First-principles data

Formula; Case; Method; Remark; Result
the aqueous cleavage of the Si-F bond of Si(OSiH3)(OH)2-F (a cluster model of fluorinated SiO2) by OH⁻; 3 further explicit waters, etchant at 1 mol/L, associative path; LC-ωPBE-D3(BJ)/SMD//B3LYP-D4; this method missed its lab check; "free energy of the pre-reaction complex with respect to the isolated reactants at 25 °C -19.5 kJ mol⁻¹; first transition-state Gibbs energy referenced to infinitely separated reactants (silicon–oxygen bond formation and 2 hydrogen transfers, 25 °C) 30.7 kJ mol⁻¹; free energy ΔG of the reaction intermediate referenced to infinitely separated reactants (adduct, 25 °C) -21.4 kJ mol⁻¹; Gibbs energy at 25 °C of the second transition state, where the silicon–fluorine bond breaks, referenced to infinitely separated reactants -10.7 kJ mol⁻¹; Gibbs free energy of the product complex relative to the separated reactants at 25 °C -39.7 kJ mol⁻¹"
Si-O bond-breaking step in wet etching of low-k OSG (modeled by the Si(CH3)(OH)2-OSiH3 cluster) by HF plus H3O⁺ in water; 3 further explicit waters, etchant at 1 mol/L, its parts already together, associative path; ωB97M-V/C-PCM//B3LYP-D4; this method missed its lab check; "free energy of the pre-reaction complex with respect to the isolated reactants at 25 °C 27.7 kJ mol⁻¹; first transition-state Gibbs energy referenced to infinitely separated reactants (silicon–fluorine bond formation and 3 hydrogen transfers, 25 °C) 60.5 kJ mol⁻¹; relative Gibbs energy of intermediate 1 (adduct, 25 °C, separated reactants = 0) 21.9 kJ mol⁻¹; G_rel of the 2nd TS (H transfer, 25 °C, reference: reactants at infinite separation) 48.6 kJ mol⁻¹; ΔG(separated reactants → adduct Int2) at 25 °C 41.4 kJ mol⁻¹; Gibbs free energy of the product complex relative to the separated reactants at 25 °C 3.3 kJ mol⁻¹"
aqueous cleavage of the Si-O bond of Si(OH)3-OPO(OH)2 (a cluster model of phosphosilicate glass) by F⁻; 3 further explicit waters, etchant at 1 mol/L, associative path; PBE0-D3(BJ)/SMD//B3LYP-D4; this method missed its lab check; "free energy of the pre-reaction complex with respect to the isolated reactants at 25 °C -39.1 kJ mol⁻¹; ΔG‡(TS1) vs. separated reactants (Si–F formation + H transfer, 25 °C) -4.2 kJ mol⁻¹; free energy ΔG of the reaction intermediate referenced to infinitely separated reactants (adduct, 25 °C) -38.9 kJ mol⁻¹; Gibbs energy at 25 °C of the second transition state, where the silicon–oxygen bond breaks, referenced to infinitely separated reactants -30.8 kJ mol⁻¹; Gibbs free energy of the product complex relative to the separated reactants at 25 °C -53.2 kJ mol⁻¹"
breaking of the silicon-silicon bond in Si(OH)3-SiH3 (a molecular model of silicon) by HF under aqueous conditions; no further explicit waters, etchant at 1 mol/L, direct path with no adduct; r2SCAN-D4/SMD//B3LYP-D4; this method missed its lab check; "free energy of the pre-reaction complex with respect to the isolated reactants at 25 °C 2.9 kJ mol⁻¹; Gibbs energy of the transition state relative to the separated reactants (Si-F forms, Si-Si breaks and H transfer, 25 °C) 140.4 kJ/mol; Gibbs free energy of the product complex relative to the separated reactants at 25 °C -135.7 kJ mol⁻¹"
breaking of the Hf-O bond in a cluster model of HfO2, Hf(OH)3-OHf(OH)3, on reaction with F⁻ in the aqueous phase; 3 further explicit waters, etchant at 1 mol/L, a path on which the metal first binds the new group; PBE0-D3(BJ)/SMD//B3LYP-D4; "this method missed its lab check; includes the metal's uptake of water; the metal may hold too few waters; forms with a further bridge, which can be much lower, were left out"; "free energy of the pre-reaction complex with respect to the isolated reactants at 25 °C -29.5 kJ mol⁻¹; relative Gibbs energy of TS1 (Hf-F formation, 25 °C, separated reactants taken as zero) -1.8 kJ mol⁻¹; relative Gibbs energy ΔG of the intermediate (bond uncleaved, incoming non-water group bound to the metal, 25 °C, separated reactants as zero) -74.9 kJ mol⁻¹; Gibbs energy at 25 °C of the second transition state, where the hafnium–oxygen bond breaks, referenced to infinitely separated reactants -30.7 kJ mol⁻¹; Gibbs free energy of the product complex relative to the separated reactants at 25 °C -34.9 kJ mol⁻¹"
HF attack on a GeH2(OH)-SGeH3 cluster representing GeS2 with Ge–S bond rupture in aqueous medium; 3 further explicit waters, etchant at 1 mol/L, associative path; LC-ωPBE-D3(BJ)/SMD//B3LYP-D4; this method missed its lab check; "free energy of the pre-reaction complex with respect to the isolated reactants at 25 °C 22.3 kJ mol⁻¹; first transition-state Gibbs energy referenced to infinitely separated reactants (germanium–fluorine bond formation and 2 hydrogen transfers, 25 °C) 58.0 kJ mol⁻¹; free energy ΔG of the reaction intermediate referenced to infinitely separated reactants (adduct, 25 °C) 58.1 kJ mol⁻¹; Gibbs free energy of TS2 (Ge–S bond cleavage with H transfer) relative to the separated reactants at 25 °C 71.4 kJ mol⁻¹; Gibbs free energy of the product complex relative to the separated reactants at 25 °C 36.6 kJ mol⁻¹"
the aqueous oxidation of the In-As bond of InCl2(H2O)-AsH2 (a cluster model of InAs) by Br2; 3 further explicit waters, etchant at 1 mol/L, one-step oxidation; r2SCAN-D4/SMD//B3LYP-D4; "this method missed its lab check; includes the metal's uptake of water; the metal may hold too few waters"; "free energy of the pre-reaction complex with respect to the isolated reactants at 25 °C 7.8 kJ mol⁻¹; Gibbs free energy of the product complex relative to the separated reactants at 25 °C -179.4 kJ mol⁻¹"
oxidation of the Si–Si bond in the silicon cluster model Si(SiH3)2(OH)-SiH3 by HO2⁻ in aqueous solution; 6 further explicit waters, etchant at 1 mol/L, multistep oxidation; LC-ωPBE-D3(BJ)/SMD//B3LYP-D4; this method missed its lab check; "free energy of the pre-reaction complex with respect to the isolated reactants at 25 °C -8.6 kJ mol⁻¹; relative Gibbs energy of TS1 (Si-O formation, 25 °C, separated reactants taken as zero) 33.3 kJ mol⁻¹; free energy ΔG of the reaction intermediate referenced to infinitely separated reactants (adduct, 25 °C) 17.7 kJ mol⁻¹; free energy of the second transition state (Si–O bond forming, Si–Si and O–O bonds breaking, hydrogen transfer) with respect to the isolated reactants at 25 °C 36.9 kJ mol⁻¹; Gibbs free energy of the product complex relative to the separated reactants at 25 °C -515.0 kJ mol⁻¹"
aqueous cleavage of the Si-O bond of SiF-O at a corner of the cage Si4O6, whose other corners bear H (a cluster model of SiO2) by OH⁻; 3 further explicit waters, etchant at 1 mol/L, associative path; r2SCAN-D4/SMD//B3LYP-D4; this method missed its lab check; "free energy of the pre-reaction complex with respect to the isolated reactants at 25 °C 34.9 kJ mol⁻¹; ΔG‡(TS1) vs. separated reactants (Si–O formation + H transfer, 25 °C) 36.6 kJ mol⁻¹; free energy ΔG of the reaction intermediate referenced to infinitely separated reactants (adduct, 25 °C) -66.8 kJ mol⁻¹; Gibbs energy at 25 °C of the second transition state, where the silicon–oxygen bond breaks, referenced to infinitely separated reactants -64.1 kJ mol⁻¹; Gibbs free energy of the product complex relative to the separated reactants at 25 °C -128.4 kJ mol⁻¹"
oxidation of the Si–Si bond in the silicon cluster model SiHF2-SiH3 by HO2⁻ in aqueous solution; 3 further explicit waters, etchant at 1 mol/L, multistep oxidation; ωB97M-V/SMD//B3LYP-D4; this method missed its lab check; "free energy of the pre-reaction complex with respect to the isolated reactants at 25 °C 15.3 kJ mol⁻¹; relative Gibbs energy of intermediate 1 (adduct, 25 °C, separated reactants = 0) 3.4 kJ mol⁻¹; Gibbs energy of the second transition state relative to the separated reactants (Si-O forms and Si-O breaks, 25 °C) 17.8 kJ/mol; Gibbs energy of the second intermediate relative to the separated reactants (with the bond whole, 25 °C) 3.0 kJ/mol; Gibbs free energy change for forming the third intermediate (adduct) from the isolated reactants at 25 °C -50.8 kJ mol⁻¹; Gibbs energy of the fourth transition state relative to the separated reactants (Si-O forms, Si-Si breaks and O-O breaks, 25 °C) -14.6 kJ/mol"
oxidation of the Si–Si bond in the silicon cluster model Si(SiH3)2(OH)-SiH3 by ClO⁻ in aqueous solution; 3 further explicit waters, etchant at 1 mol/L, multistep oxidation; ωB97M-V/C-PCM//B3LYP-D4; this method missed its lab check; "free energy of the pre-reaction complex with respect to the isolated reactants at 25 °C 16.7 kJ mol⁻¹; relative Gibbs energy of TS1 (Si-O formation, 25 °C, separated reactants taken as zero) 34.9 kJ mol⁻¹; ΔG(INT) vs. separated reactants (bond intact, 25 °C) 24.5 kJ mol⁻¹; Gibbs energy of the second transition state relative to the separated reactants (Si-O forms, Si-Si breaks and O-Cl breaks, 25 °C) 39.4 kJ/mol; Gibbs free energy of the product complex relative to the separated reactants at 25 °C -486.2 kJ mol⁻¹"
the aqueous oxidation of the Si-Ge bond of Si(SiH3)2(OH)-GeH3 (a cluster model of SiGe) by H2O2; 3 further explicit waters, etchant at 1 mol/L, multistep oxidation; r2SCAN-D4/SMD//B3LYP-D4; this method missed its lab check; "free energy of the pre-reaction complex with respect to the isolated reactants at 25 °C 12.1 kJ mol⁻¹; relative Gibbs energy of intermediate 1 (adduct, 25 °C, separated reactants = 0) 60.2 kJ mol⁻¹; G_rel of the 2nd TS (H transfer, 25 °C, reference: reactants at infinite separation) 61.6 kJ mol⁻¹; ΔG(separated reactants → adduct Int2) at 25 °C 63.5 kJ mol⁻¹; Gibbs energy of the third transition state relative to the separated reactants (Ge-O forms, Si-Ge breaks, O-O breaks and 2 H transfers, 25 °C) 56.1 kJ/mol; Gibbs free energy of the product complex relative to the separated reactants at 25 °C -422.0 kJ mol⁻¹"